V-doped 2H-MoS$_2$ (P63/mmc, 12.5% of Mo sites substituted, 2.3×10²¹ cm⁻³), bulk layered crystal, periodic array of neutral dopants, at the undoped r2SCAN+rVV10 lattice, no spin-orbit coupling
functional: HSE06 on r2SCAN+rVV10 geometries
remark: not checked against measurements
energy of the conduction valley at K relative to the band edge (undoped host): 0.002 eV
change on doping in the energy of the conduction valley at K relative to the band edge: -0.080 eV

2H-MoS2 (P63/mmc) with Ta on 4.17% of the Mo sites (7.7×10²⁰ cm⁻³), bulk layered crystal, periodic array of neutral dopants, at the undoped r2SCAN+rVV10 lattice, no spin-orbit coupling
functional: LAK on r2SCAN+rVV10 geometries
remark: not checked against measurements
energy of the conduction valley at K relative to the band edge (undoped host): 0.039 eV
change on doping in the energy of the conduction valley at K relative to the band edge: 0.025 eV

Nb-doped 2H-MoTe$_2$ (P63/mmc, 12.5% of Mo sites substituted, 1.6×10²¹ cm⁻³), bulk layered crystal, periodic array of neutral dopants, at the undoped r2SCAN+rVV10 lattice, no spin-orbit coupling
functional: LAK on r2SCAN+rVV10 geometries
remark: not checked against measurements
energy of the conduction valley at K relative to the band edge (undoped host): 0.171 eV
change on doping in the energy of the conduction valley at K relative to the band edge: 0.029 eV
depth of the valence valley at K below the valence band edge (undoped host): 0.025 eV
change on doping in the depth of the valence valley at K below the valence band edge: -0.034 eV

N-doped 2H-MoS$_2$ (P63/mmc, 6.25% of S sites substituted, 2.3×10²¹ cm⁻³), bulk layered crystal, periodic array of neutral dopants, at the undoped r2SCAN+rVV10 lattice, no spin-orbit coupling
functional: r2SCAN on r2SCAN+rVV10 geometries
remark: not checked against measurements; its carriers are neither clearly free nor bound
energy of the conduction valley at K relative to the band edge (undoped host): 0.065 eV
change on doping in the energy of the conduction valley at K relative to the band edge: -0.266 eV